First-principles data

Compound  Symmetry  System  Functional  Remark  Result  observed
LaScAl<sub>2</sub>O<sub>6</sub>(100)  #44  10.6-Å-thick slab  HSE  doubtful: the cells may differ in a second way, such as a distortion that only some of them made, so their differences needn't come from the stated change  ionization potential 6.63 eV  -
Ga<sub>5</sub>PAs<sub>4</sub>  #160  -  WC  -  hole mass (harmonic mean over directions) 0.103 m_e  -
niobium arsenide (NbAs)  #109  (110) facet, 6.1-Å-thick slab  GGA-PBEsol  -  mean distance to the nearest neighbour 2.543 Å; distance between the film's outermost nuclei 5.002 Å; shortest distance between two atoms 2.441 Å  -
PtPdSe<sub>2</sub>S<sub>2</sub>  #7  two-dimensional crystal, 2 monolayers  rev-vdW-DF2  -  electron affinity 4.66 eV  -
HfTiO4  P21  -  GGA-PBE  -  theoretical band gap 2.50 eV  HfTiO4 (orthorhombic, Pbcn): optical gap = 3.42 eV (film, annealed, indirect allowed transition, XPS Hf:Ti 0.38:0.62, optical absorption)
Cr  Im-3m  (111) surface, 6.5 Å film  LDA (VWN)  doubtful: it includes the strain energy of another functional's geometry  surface energy 4.09 J/m2  Cr (bcc, Im-3m): mean surface energy = 2.32 J/m² (best value, extrapolated to 0 K)
HfTiNbN3  Imm2  (010) surface, 8.7 Å film  GGA-PBE  doubtful  density of states within about 0.2 eV of the Fermi level 0.447 states/eV per atom  -
SrCuP(11-20)  #194  6.2-Å-thick slab  r²SCAN  -  electron affinity 3.17 eV  -
MgCdZn<sub>2</sub>Se<sub>2</sub>S<sub>2</sub>  #8  -  GGA-PBE  -  hole mass (harmonic mean over directions) 0.375 m_e  -
SnSi<sub>5</sub>Ge<sub>5</sub>C  #6  -  PET-MAD-S 1.6 (machine-learned potential)  -  shear modulus (Hill average) 47.87 GPa; Young's modulus (Hill average) 120.1 GPa; highest zone-centre vibration of the computed cell 608.6 cm⁻¹; energy of mixing from SnSi5Ge6 and SnSi5C6 in the Pm structure 198.9 meV/atom  -
CdIn3  P63/mmc  (0001) surface, 5.4 Å film  GGA-PBEsol  -  surface energy 0.42 J/m2  -
tin dioxide (SnO<sub>2</sub>)  #152  (10-10) facet, 10.6-Å-thick slab  PBE0@PBE  -  electron affinity 5.84 eV  SnO2 (rutile, P42/mnm): electron affinity = 4.5 eV (approximate, from conduction band minimum versus vacuum)
SiGe(001)  #15  film thickness: 11.1 Å, termination: H  HSE06@PBE  -  theoretical band gap 1.74 eV  Si0.5Ge0.5 (alloy, amorphous): optical gap = 1.45 eV (film, hydrogenated a-Si,Ge:H, about 50 at.% Ge, glow discharge, Tauc plot)
YPtIn  #157  neutral Pt monovacancy (next to 3 In and 6 Y), supercell size: 27 atoms, reference: pure elements  r²SCAN  -  formation energy 2.87 eV  -
ZrSiC<sub>2</sub>(11-20)  #160  8.2-Å-thick slab  GGA-PBEsol  -  ionization potential 3.72 eV  -
TaMoC2  P-6m2  (11-20) surface, 5.9 Å film  GGA-PBEsol  -  work function 4.21 eV  -
Pb<sub>4</sub>SnS<sub>5</sub>  #166  -  GGA-PBE  -  lattice constant a 4.226 Å; lattice constant c 51.75 Å; density 6.894 g/cm³; mean distance to the nearest neighbour 2.981 Å; shortest distance between two atoms 2.942 Å  -
zinc-blende AlP  F-43m  (110) surface, 15.5 Å film  r2SCAN0  -  theoretical smallest direct gap 3.253 eV  bulk AlP (F-43m): smallest direct gap = 3.6 eV (298 K, at zone centre)
CrTi3ZrN5  I4mm  -  GGA-PBEsol  -  magnetic moment 0.24 μB/atom  -
pyrite-type platinum diantimonide(001)  -  12.9-Å-thick slab  r²SCAN  -  electron affinity 4.57 eV  -
1T-titanium ditelluride  -  two-dimensional crystal, 1-layer  LDA  -  density of states within about 0.2 eV of the Fermi level 0.490 states/eV per atom  -
ZrTiS2Se2  P3m1  As substituting for S (next to 3 Ti), 1 in 8  GGA-PBE  doubtful: it includes the strain energy of another functional's geometry  substitution energy 1.85 eV  -
Tl<sub>2</sub>SeS  #46  -  rev-vdW-DF2  -  formation energy -0.30 eV/atom  -
K<sub>3</sub>Na<sub>3</sub>B<sub>2</sub>S<sub>6</sub>  #2  substitutional Sb on the S site (site 2 of 3), 1/12 substitution  HSE06@PBE  doubtful  theoretical widest gap near the Fermi level 1.240 eV  -